Computed values

According to r2SCAN, Ti3Mn3GeSi2 (P-6, no. 174) has a bulk elastic modulus of 121 GPa.

According to PBEsol, CoZn (Pnma, no. 62) has a bulk elastic modulus of 169 GPa.

According to r2SCAN, Li2CuNbS4 (I-4, no. 82) has a bulk elastic modulus of 42 GPa.

At the r²SCAN+rVV10 level, Rb3UTe4 (P2/c, no. 13) shows a bulk elastic modulus of 19 GPa.

At the r2SCAN level, BeP2N4 (I-4, no. 82) shows a bulk elastic modulus of 191 GPa.

According to r2SCAN, AgBr (F-43m, no. 216) has a bulk elastic modulus of 32 GPa. In the lab, AgBr (Fm-3m) shows a bulk modulus of 40.6 GPa.

At the PBEsol level, TaN (P-6m2, no. 187) shows a bulk elastic modulus of 364 GPa. In the lab, TaN (phase not stated) shows a bulk modulus of 288 GPa.

At the r2SCAN level, GdSbO3 (Pnma, no. 62) shows a bulk elastic modulus of 115 GPa.